First-principles data

Y2CuZnAs2O2 in P-4m2, +2.4% biaxial (110) strain at constant perpendicular cell length | r2SCAN | lowest optical phonon at the zone centre (negative if imaginary): 37.65 cm⁻¹
MgK2ZnH2F4 in I4/mmm | PET-MAD-S 1.6 (machine-learned potential) | shear modulus (Hill average): 32.09 GPa | Young's modulus (Hill average): 78.74 GPa | highest zone-centre vibration of the computed cell: 1737 cm⁻¹ | Poisson's ratio (Hill average): 0.227 | longitudinal speed of sound in a polycrystal: 5.383 km/s | transverse speed of sound in a polycrystal: 3.200 km/s
ZnAlNO in Pmc21 | AM05 | mean electronic relative permittivity: 4.489 | long-wavelength refractive index (mean over directions): 2.119
SrCaCdTeO6 in Cm | PBEsol | electron effective mass: 0.39 m_e
SrAu2GeS2Se2 in C2 | PBEsol | highest zone-centre vibration of the computed cell: 359.6 cm⁻¹
K2PbSnSb2 in P3m1 | LDA (remark: doubtful: the gap is so narrow that the bands may be inverted) | electron effective mass: 0.23 m_e
LaTlOSe2 in Aem2 | SevenNet-0+D3(BJ) (machine-learned potential) (remark: without LO-TO splitting) | highest zone-center phonon: 412 cm-1
TaVCN in P-3m1 | GAM | density of states within about 0.2 eV of the Fermi level: 0.628 states/eV per atom
Ti4WRu3 in P4/mmm, at the lattice parameters of Ti4WCo3 | HSE06 (remark: doubtful) | density of states within about 0.2 eV of the Fermi level: 0.389 states/eV per atom
8H-silicon carbide in P63mc, (0001) plane strained biaxially by +0.5% | GFN1-xTB (tight binding) | theoretical band gap: 2.2 eV [lab value: unstrained SiC (8H, P63mc): band gap = 2.86 eV (indirect, exciton gap)]
Ca4AsPO in I4mm | HLE16 | electron effective mass: 0.42 m_e
LiZrRuP in F-43m | PBEsol (remark: doubtful) | electron effective mass: 0.43 m_e
PbFCl-type SrFI | PBEsol | volume: 26 Å³/atom
CrAl3Ga in R-3m | r2SCAN (remark: doubtful: the cell and its end members may not have kept one structure) | energy of mixing from CrGa4 and CrAl4 in the Im-3m structure: -8.225 meV/atom
NaZn2GaO4 in I-42m, (110) plane strained biaxially by +1% | HSE12 | theoretical band gap: 3.8 eV
MgPt2Co in C2/m | HSE06 | magnetic moment: 0.7 μB/atom